First-principles data

r²SCAN + a Boltzmann size-effect model gives intermetallic Au2InGa2 (space group #194) ((10-11) top surface, current in that plane and perpendicular to [-12-10], single crystal with fully diffuse surfaces) (remark: not checked against measurements; its bulk resistivity comes from a calculation that missed its lab check) a resistivity at 295 K for a film thickness of 5 nm of 43.4 μΩ-cm, a resistivity at 295 K for a film thickness of 10 nm of 32.0 μΩ-cm and a resistivity at 295 K for a film thickness of 20 nm of 25.8 μΩ-cm.

r²SCAN + a Boltzmann size-effect model predicts that fluorite-type AuGa2 ((111) top surface, current in that plane and perpendicular to [10-1], single crystal with fully diffuse surfaces) (remark: not checked against measurements; its bulk resistivity comes from a calculation that missed its lab check) has a resistivity at 295 K for a film thickness of 5 nm of 22.1 μΩ-cm, a resistivity at 295 K for a film thickness of 10 nm of 16.1 μΩ-cm and a resistivity at 295 K for a film thickness of 20 nm of 13.0 μΩ-cm.

PBEsol + a Boltzmann size-effect model gives NaTl-type LiZn (space group Fd-3m) (averaged over orientations, single crystal with fully diffuse surfaces) (remark: not checked against measurements; its bulk resistivity comes from a calculation that missed its lab check) a resistivity at 295 K for a film thickness of 5 nm of 14.8 μΩ-cm, a resistivity at 295 K for a film thickness of 10 nm of 11.0 μΩ-cm, a resistivity at 295 K for a film thickness of 20 nm of 9.00 μΩ-cm and a resistivity at 295 K for a film thickness of 50 nm of 7.78 μΩ-cm.

r²SCAN + a Boltzmann size-effect model predicts that intermetallic LiPdIn2 (space group #225) ((001) top surface, current in that plane and perpendicular to [110], single crystal with fully diffuse surfaces) (remark: not checked against measurements; its bulk resistivity comes from a calculation that missed its lab check) has a resistivity at 295 K for a film thickness of 5 nm of 19.0 μΩ-cm, a resistivity at 295 K for a film thickness of 10 nm of 14.6 μΩ-cm and a resistivity at 295 K for a film thickness of 20 nm of 12.1 μΩ-cm.

r²SCAN with spin–orbit coupling + a Boltzmann size-effect model predicts that B2 ScRu (space group Pm-3m) (averaged over orientations, single crystal with fully diffuse surfaces) (remark: not checked against measurements; its bulk resistivity comes from a calculation that missed its lab check) has a resistivity at 295 K for a film thickness of 5 nm of 14.3 μΩ-cm, a resistivity at 295 K for a film thickness of 10 nm of 10.7 μΩ-cm, a resistivity at 295 K for a film thickness of 20 nm of 8.84 μΩ-cm and a resistivity at 295 K for a film thickness of 50 nm of 7.73 μΩ-cm.

r²SCAN + a Boltzmann size-effect model predicts that hexagonal MoP ((10-11) top surface, current along [-12-10], single crystal with fully diffuse surfaces) (remark: not checked against measurements; its bulk resistivity comes from a calculation that missed its lab check) has a resistivity at 295 K for a film thickness of 5 nm of 24.2 μΩ-cm, a resistivity at 295 K for a film thickness of 10 nm of 18.4 μΩ-cm and a resistivity at 295 K for a film thickness of 20 nm of 15.3 μΩ-cm.

PBEsol + a Boltzmann size-effect model predicts that intermetallic CuAuSn (space group #139) (averaged over orientations, single crystal with fully diffuse surfaces) (remark: not checked against measurements; its bulk resistivity comes from a calculation that missed its lab check) has a resistivity at 295 K for a film thickness of 5 nm of 21.9 μΩ-cm, a resistivity at 295 K for a film thickness of 10 nm of 16.5 μΩ-cm, a resistivity at 295 K for a film thickness of 20 nm of 13.5 μΩ-cm and a resistivity at 295 K for a film thickness of 50 nm of 11.8 μΩ-cm.

r²SCAN + a Boltzmann size-effect model predicts that cubic Laves phase Al2Lu (space group #227) ((110) top surface, current in that plane and perpendicular to [1-10], single crystal with fully diffuse surfaces) (remark: not checked against measurements; its bulk resistivity comes from a calculation that missed its lab check) has a resistivity at 295 K for a film thickness of 5 nm of 34.4 μΩ-cm, a resistivity at 295 K for a film thickness of 10 nm of 27.6 μΩ-cm and a resistivity at 295 K for a film thickness of 20 nm of 23.9 μΩ-cm.